First-principles data

DFT-r2SCAN gives barium calcium nitride (BaCaN$_4$) [C2, no. 5] a volume scaling exponent of the magnetic moment of 1.52 and a bulk modulus −V(∂P/∂V) of 56.1 GPa. DFT-r2SCAN predicts that europium copper arsenide (EuCuAs) [P6$_3$/mmc, no. 194] has a volume scaling exponent of the magnetic moment of 0.02 and a bulk modulus −V(∂P/∂V) of 67.3 GPa. r2SCAN+U gives Sr2CaMnO6 [Pm] a volume scaling exponent of the magnetic moment of 0.61 and a bulk modulus −V(∂P/∂V) of 104 GPa. DFT-r2SCAN predicts that the Mn-Co compound Mn$_5$Co$_2$ [R-3m, no. 166] has a volume scaling exponent of the magnetic moment of 0.68 and a bulk modulus −V(∂P/∂V) of 115 GPa. DFT-r2SCAN predicts that the Sc-Ni-Sn compound Sc$_6$NiSn$_2$ [P-62m, no. 189] has a volume scaling exponent of the magnetic moment of 0.09 and a bulk modulus −V(∂P/∂V) of 76.1 GPa. DFT-r2SCAN predicts that the Fe-Rh-Cu compound FeRhCu$_2$ [I-4m2, no. 119] has a volume scaling exponent of the magnetic moment of 0.37 and a bulk modulus −V(∂P/∂V) of 188 GPa. DFT-r2SCAN predicts that the Ni-Pt compound NiPt [P1, no. 1] has a volume scaling exponent of the magnetic moment of 0.67 and a bulk modulus −V(∂P/∂V) of 219 GPa. DFT-r2SCAN gives the V-Pd-Al compound VPd$_4$Al [P4/mmm, no. 123] a volume scaling exponent of the magnetic moment of 1.56 and a bulk modulus −V(∂P/∂V) of 168 GPa. r2SCAN+rVV10 gives Co2MnSe6 [C2/m] a volume scaling exponent of the magnetic moment of 0.36 and a bulk modulus −V(∂P/∂V) of 43.0 GPa. DFT-r2SCAN gives the V-Co-Ni compound V$_2$Co$_3$Ni$_3$ [Pmmm, no. 47] a volume scaling exponent of the magnetic moment of 3.70 and a bulk modulus −V(∂P/∂V) of 198 GPa. r2SCAN+U gives vanadium oxide (V$_9$O$_{17}$) [P-1, no. 2] a volume scaling exponent of the magnetic moment of 0.37 and a bulk modulus −V(∂P/∂V) of 213 GPa. DFT-r2SCAN predicts that the Ca-Fe-Al compound CaFeAl$_{11}$ [C2/m, no. 12] has a volume scaling exponent of the magnetic moment of 3.12 and a bulk modulus −V(∂P/∂V) of 80.7 GPa.